When the reaction O-[C3H9Si]* + Hf(OtBu)4 → O-Hf(OtBu)3* + [C3H9Si]OtBu (Hf(OtBu)4 = tetrakis(tert-butoxo)hafnium) at a full inhibitor layer of (dimethylamino)trimethylsilane (bound by SiMe3(NMe2) + H* → SiC3H9* + C2H7N; 2.5 per nm²) on amorphous HfO2 with 6.7 OH/nm² (cell footprint 1.19 nm², gas pressure set to 10 Pa) is calculated with transition-state theory on rev-vdW-DF2//r²SCAN+rVV10 (remark: not checked against measurements; crowded by its periodic images; one patch of a glass that a learned potential made; with estimated vibrations), the decadic logarithm of the rate coefficient in s⁻¹ for reaction out of the adsorbed state at 250 °C is -12.1.

When the reaction RuO4 → RuO4* (between the inhibitors) at a full inhibitor layer of benzotriazole (bound by benzotriazole → C6H4N3* + ½ H2; 4.7 per nm²) on clean Cu(111) (cell footprint 1.48 nm², gas pressure set to 10 Pa) is calculated with transition-state theory on optB88-vdW//r²SCAN+rVV10 (remark: not checked against measurements; from a constrained structure, not a true saddle; the adsorbed precursor is ionized, so this holds only at about one per cell; the inhibitors move aside, over an unknown barrier; the top may be a constrained point on the way into the layer; with estimated vibrations), the decadic logarithm of the rate coefficient in s⁻¹ for reaction out of the adsorbed state at 250 °C is -3.7.

When the reaction Ru(tmm)(CO)3 → Ru(tmm)(CO)2* + CO* (Ru(tmm)(CO)3 = tricarbonyl(trimethylenemethane)ruthenium) at a full inhibitor layer of pentanenitrile (bound by BuCN → C5H8N* + ½ H2; 2.5 per nm²), less one molecule per cell, on clean Ru(0001) (cell footprint 1.57 nm², gas pressure set to 10 Pa) is calculated with transition-state theory on optB88-vdW//r²SCAN+rVV10 (remark: not checked against measurements; a higher saddle may lie on the way; an unconfirmed saddle; the inhibitors move aside, over an unknown barrier; with estimated vibrations), the decadic logarithm of the rate coefficient in s⁻¹ for reaction out of the adsorbed state at 250 °C is 10.1.

When the reaction N-H* + MoCp2H2 → N-MoH(C5H5)2* + H2 (MoCp2H2 = bis(cyclopentadienyl)dihydridomolybdenum) at a full inhibitor layer of acetylacetone (enol) (bound by Hacac + NH2* → C5H7O2* + NH3; 3.4 per nm²) on amorphous Si3N4 with 4.3 NH2 and 4.3 NH per 100 Å² of surface (cell footprint 1.16 nm², gas pressure set to 10 Pa) is calculated with transition-state theory on optB88-vdW//r²SCAN+rVV10 (remark: not checked against measurements; from a constrained structure, not a true saddle; its edge-sharing tetrahedra may be unusually reactive; its electronic state is in doubt; one patch of a glass that a learned potential made; the slab has a lower form; with estimated vibrations), the decadic logarithm of the rate coefficient in s⁻¹ for reaction out of the adsorbed state at 250 °C is -49.9.

When the reaction aniline → NHPh* + H* (by N-H scission) on hydroxylated monoclinic ZrO2(-111) with 4.5 bridging OH nm⁻² (cell footprint 1.33 nm², gas pressure set to 10 Pa) is calculated with transition-state theory on optB88-vdW//r²SCAN+rVV10 (remark: r2SCAN+rVV10 missed its lab check on sticking probabilities; includes a rearrangement of the surface; with estimated vibrations), the decadic logarithm of the rate coefficient in s⁻¹ for reaction out of the adsorbed state at 250 °C is 4.6.

When the reaction MoCl5 → MoCl4* + Cl* at a full inhibitor layer of acetic acid (bound by AcOH + OH* → C2H3O2* + H2O; 5.7 per nm²) on native oxide of Co metal (wurtzite CoO(0001) model, 5.7 bridging OH groups per nm²) (cell footprint 1.40 nm², gas pressure set to 10 Pa) is calculated with transition-state theory on optB88-vdW//r²SCAN+rVV10 (remark: not checked against measurements; a higher saddle may lie on the way; from a constrained structure, not a true saddle; its electronic state is in doubt; the adsorbed precursor is ionized, so this holds only at about one per cell; the constraint may raise the top; this method nearly closes the oxide's gap; with estimated vibrations), the decadic logarithm of the rate coefficient in s⁻¹ for reaction out of the adsorbed state at 400 °C is -9.8.

When the reaction [C6H17N2Si]* + HfCl4 → Cl* + [C6H17N2Si]HfCl3* at a full inhibitor layer of bis(dimethylamino)dimethylsilane (bound by SiMe2(NMe2)2 → SiC6H17N2* + ½ H2; 0.7 per nm²) on clean Co(0001) (cell footprint 1.47 nm², gas pressure set to 10 Pa) is calculated with transition-state theory on optB88-vdW//r²SCAN+rVV10 (remark: not checked against measurements; from a constrained structure, not a true saddle; with estimated vibrations), the decadic logarithm of the rate coefficient in s⁻¹ for reaction out of the adsorbed state at 250 °C is -3.5.

We ran transition-state theory on optB88-vdW//r²SCAN+rVV10 on the reaction [C5H7O2]* + MoCl5 → Cl* + [C5H7O2]MoCl4* at a full inhibitor layer of acetylacetone (enol) (bound by Hacac + OH* → C5H7O2* + H2O; 2.8 per nm²), less one molecule per cell, on Cu2O(100) with a bridging OH density of 5.6 nm⁻², as a model of the native oxide on Cu (cell footprint 1.43 nm², gas pressure set to 10 Pa) (remark: not checked against measurements; its electronic state is in doubt; with estimated vibrations) and found that its decadic logarithm of the rate coefficient in s⁻¹ for reaction out of the adsorbed state at 400 °C is 2.1.

When the reaction MoCl5 → MoCl5* (between the inhibitors) at a full inhibitor layer of butylamine (bound by BuNH2 → C4H10N* + ½ H2; 5.9 per nm²), less one molecule per cell, on clean Mo(110) (cell footprint 1.54 nm², gas pressure set to 10 Pa) is calculated with transition-state theory on rev-vdW-DF2//r²SCAN+rVV10 (remark: not checked against measurements; from a constrained structure, not a true saddle; the adsorbed precursor is ionized, so this holds only at about one per cell; the top may be a constrained point on the way into the layer; with estimated vibrations), the decadic logarithm of the rate coefficient in s⁻¹ for reaction out of the adsorbed state at 400 °C is 6.0.

When the reaction O-[C3H9Si]* + AlMe2(OiPr) → O-AlMe(OiPr)* + [C3H9Si]Me (AlMe2(OiPr) = isopropoxodimethylaluminium) at a full inhibitor layer of (dimethylamino)trimethylsilane (bound by SiMe3(NMe2) + H* → SiC3H9* + C2H7N; 2.8 per nm²) on amorphous SiO2 with 4.1 OH/nm² (cell footprint 1.45 nm², gas pressure set to 10 Pa) is calculated with transition-state theory on optB88-vdW//r²SCAN+rVV10 (remark: not checked against measurements; one patch of a glass that a learned potential made; the slab has a lower form; with estimated vibrations), the decadic logarithm of the rate coefficient in s⁻¹ for reaction out of the adsorbed state at 250 °C is -6.1.

When the reaction N-H* + Ru(chd)(CO)3 → N-Ru(CO)3(chd·H)* (with further changes of bonds; Ru(chd)(CO)3 = tricarbonyl(1,3-cyclohexadiene)ruthenium) on AlN(0001) with θ(NH2) = 0.75 and θ(NH3) = 0.25 per top-layer Al atom (cell footprint 1.00 nm², gas pressure set to 10 Pa) is calculated with transition-state theory on HSE06-D3(BJ)//r²SCAN+rVV10 (remark: r2SCAN+rVV10 missed its lab check on sticking probabilities; the polar slab has an unscreened field; with estimated vibrations), the decadic logarithm of the rate coefficient in s⁻¹ for reaction out of the adsorbed state at 250 °C is -12.4.

When the reaction GaCl3 → GaCl2* + Cl* on amorphous Al2O3 with 7.2 OH/nm² (cell footprint 1.11 nm², gas pressure set to 10 Pa) is calculated with transition-state theory on optB88-vdW//r²SCAN+rVV10 (remark: r2SCAN+rVV10 missed its lab check on sticking probabilities; a higher saddle may lie on the way; includes a surface proton's move; one patch of a glass that a learned potential made; other bonds change too; the slab has a lower form), the decadic logarithm of the rate coefficient in s⁻¹ for reaction out of the adsorbed state at 250 °C is 8.0.